InGa5Bi6 in P3m1 (under 8 GPa pressure) was studied in r²SCAN+rVV10, where its theoretical band gap equals 0.0 eV.
Ru3As7P5 in P1 (under uniaxial strain of +2% in the [010] direction) was studied in DFT-r2SCAN (remark: without LO-TO splitting), where its highest zone-center phonon frequency equals 422 cm⁻¹.
Rb2LiAlF6 in P-3m1 was studied in SevenNet-l3i5 (machine-learned potential), where its lowest optical phonon at the zone centre (negative if imaginary) equals 23.16 cm⁻¹.
SiO2 in P2_1 (under 8 GPa pressure) was studied in DFT-PBEsol, where its static dielectric constant equals 5. Experimentally, SiO2 (amorphous, silica glass) at ambient pressure has a static permittivity of 3.8 (298 K).
HgPbSe2 in Pmc2_1 was studied in DFT-PBEsol, where its volume equals 32 Å³ per atom.
low-temperature orthorhombic La2CuO4 was studied in DFT-HSE06, where its density of states within about 0.4 eV of the Fermi level equals 0.108 states/eV per atom.
Ba2WO5 in Pnma (+3.6% uniaxial strain along [100], other dimensions held) was studied in DFT-PBEsol, where its lowest optical phonon at the zone centre (negative if imaginary) equals -39.17 cm⁻¹, its mean electronic relative permittivity equals 4.516 and its long-wavelength refractive index (mean over directions) equals 2.125.
Within rVV10, NbS2Cl2 in C2/m (at the lattice parameters of NbSe2Cl2) (remark: without LO-TO splitting) is found to have a highest zone-center phonon frequency of 554 cm⁻¹.
Within DFT-r2SCAN, ScNi4Cd in F-43m is found to have a volume of 13 Å³ per atom.
Within DFT-PBEsol, CaZn2Al2 in P4/mmm is found to have a density of states within about 0.2 eV of the Fermi level of 0.291 states/eV per atom, a shear modulus (Hill average) of 47.07 GPa, a Young's modulus (Hill average) of 114.8 GPa, an elastic constant C11 of 132.0 GPa, an elastic constant C12 of 20.75 GPa and an elastic constant C13 of 47.84 GPa.
In3GaAsPSb2 in Cm was studied in DFT-HSE06, where its theoretical band gap equals 0.2 eV.
Within GLLB-SC, P4Se3 in Pnma is found to have a theoretical band gap of 2.7 eV.